AM05 predicts that NbZrCN [P4/mmm, No. 123] has a volume of 11.4 Å³ per atom. PBE+D3(BJ) predicts that CaHgH3F [Amm2, No. 38] has a volume of 14.5 Å³ per atom. DFT-r2SCAN gives a sheet of CaCl2 a mean distance to the closest neighbouring atom of 2.752 Å, a geometric thickness (center to center of the outermost atoms) of 2.813 Å, a cell parameter a of 4.097 Å and a ⟨dNN⟩ (Ca site, 6-fold coordination) of 2.752 Å. DFT (LDA) predicts that PbGe4S5 [I4/mmm, No. 139] has an enthalpy of formation of -0.36 eV/atom. DFT-PBE predicts that a nanosheet of WS2 (tungsten disulfide) (+2.4% biaxial strain in its plane) has a calculated E_gap of 1.45 eV. DFT-PBEsol predicts that AgCu3O2 [R-3m] has a ΘD (elastic) of 179.4 K. rev-vdW-DF2 gives OsRh3B8 [Amm2, No. 38] (remark: doubtful: it includes the strain energy of another functional's geometry) an enthalpy of formation of -0.10 eV/atom. optB88-vdW gives HgCd3S3Se [P3m1, No. 156] a volume of 27.2 Å³ per atom. DFT-PBE gives SnP (tin monophosphide) [P63/mmc, No. 194] (started as wurtzite) a density of 4.745 g/cc, a mean distance to the closest neighbouring atom of 2.702 Å, a cell parameter a of 4.680 Å, a lattice constant c of 5.525 Å and a minimum pair distance r_min around Sn sites of 2.702 Å. Measurements on SnP (hexagonal) find a density of 4.98 g/cm³ (298 K). DFT-PBE predicts that Fe3NiB4 [Pm, No. 6] has a shortest Fe–neighbor distance in the first coordination shell of 2.115 Å and a maximum first-shell Fe–neighbour separation r_max of 2.170 Å. EAM (force field) gives B2 CoAl [Pm-3m] (+1% uniaxial strain along [111]) (remark: without LO-TO splitting) an ω_max(Γ) of 375 cm⁻¹. DFT-r2SCAN predicts that a nanosheet of TiSnSe4 has a workfunction of 5.94 eV. DFT-r2SCAN predicts that HfSiC2 [P3m1, No. 156] (+1% uniaxial strain along [0001]) has a volume of 13.1 Å³ per atom. DFT-r2SCAN gives ZrNbN2 [P-3m1, No. 164] a volume of 11.4 Å³ per atom. DFT-PBEsol gives a nanosheet of MgFeClBr3 (+1% uniaxial strain in its plane, at right angles to a shortest lattice vector) a near-Fermi-level density of states (DOS, window half-width ≈ 0.2 eV) of 0.661 states/eV per atom, a spin polarization near EF of -100 %, a largest single-site spin moment (m_max) of 3.457 μ_B, an E(ε) − E(0) of 0.356 meV per atom and a σ2D (uniaxial, tensile positive) of 0.351 N/m. PET-OMAD-S (machine-learned potential) predicts that PbCdTe2 [P3m1, No. 156] has a lowest q = 0 optical phonon frequency ν_opt (minus sign if imaginary) of 10.86 cm⁻¹. PET-OMAD-S (machine-learned potential) gives Na2Au2PbGe [Cm, No. 8] (+4.5% biaxial strain in the (001) plane, other dimensions held) an E(ε) − E(0) of 28.75 meV per atom and an average in-plane stress (σxx + σyy)/2 (tensile > 0) of 4.094 GPa. WC predicts that B2 TiRh [Pm-3m] has a calculated E_gap of 0.00 eV. In the lab, TiRh (phase not stated) shows a band gap of 0 eV (a metal, no gap). DFT-PBE predicts that W2PtNi [Pmmm] (+1.5% biaxial strain in the (001) plane, other dimensions held) has a mean distance to the closest neighbouring atom of 2.634 Å, a shortest Ni–neighbor distance in the first coordination shell of 2.705 Å and a maximum first-shell Ni–neighbour separation r_max of 2.763 Å. PET-MAD-S 1.6 (machine-learned potential) gives LiCrRu2 [Fm-3m, No. 225] (-0.5% biaxial strain in the (001) plane) an E(ε) − E(0) of 0.848 meV per atom and an average in-plane stress (σxx + σyy)/2 (tensile > 0) of -2.162 GPa. optB88-vdW gives AuCuSn2 [P-3m1, No. 164] (+1.5% uniaxial strain along [0001]) a near-Fermi-level density of states (DOS, window half-width ≈ 0.2 eV) of 0.346 states/eV per atom, an average vF of 11.03 10⁵ m/s and a uniaxial stress (tension positive) of 1.359 GPa. MACE-MPA-0 (machine-learned potential) gives InGa3O6 [Cm, No. 8] (+1.5% biaxial strain in the (010) plane) a volume of 12.1 Å³ per atom. PET-OMat-S (machine-learned potential) predicts that Pb3CdSeTe3 [Pmmm, No. 47] has a G_VRH of 19.17 GPa, a VRH Young's modulus of 49.74 GPa, a νH of 0.298, an aggregate compressional wave velocity VP of 2.947 km/s, a polycrystalline transverse sound velocity of 1.582 km/s and a ΘD (elastic) of 164.9 K. MACE-MPA-0 (machine-learned potential) gives LiAlC2O6 [R-3, No. 148] a lowest q = 0 optical phonon frequency ν_opt (minus sign if imaginary) of 208.8 cm⁻¹.